Calculated properties

With r2SCAN meta-GGA, we obtain for 3C-SiC (F-43m) a density ρ of 3.224 g cm⁻³, a mean nearest-neighbor separation of 1.886 Å, a unit-cell parameter a of 4.355 Å and a shortest interatomic distance involving Si of 1.886 Å. In the lab, SiC (F-43m) shows a density of 3.16 g/cm³ (β) and a = 4.35 Å (fcc).

Calculations on monoclinic K4RbF5 (C2/m, No. 12) with r2SCAN+rVV10 yield an electron effective mass of 0.52 m0.

Calculations on monoclinic VAgCuBaS4 (C2, No. 5) with HSE12 yield a maximum site-projected spin moment of 1.013 Bohr magnetons.

Calculations on In4AuSb2As3 (Imm2) with GGA-PBEsol yield a formation energy of -0.03 eV/atom.

With PBEsol+DMFT, we obtain for tetragonal WVO5 (P4/n, No. 85) a largest screened d-shell local moment in the paramagnetic phase of 0.981 Bohr magnetons and a maximum equal-time d-shell moment of 1.606 Bohr magnetons.

Calculations on tetragonal AgLaMg4 (P4/mmm, No. 123) with GGA-PBEsol (remark: doubtful) yield an electronic density of states near the Fermi level (within about 0.2 eV) of 0.566 states/eV per atom.

With PET-OMat-S (machine-learned potential), we obtain for tetragonal AlInTiSc (I4/mmm, No. 139) a formation energy of -0.32 eV/atom.

With GGA-PBEsol, we obtain for tetragonal CaSrTe6 (P-4, No. 81) a bulk elastic modulus of 37 GPa.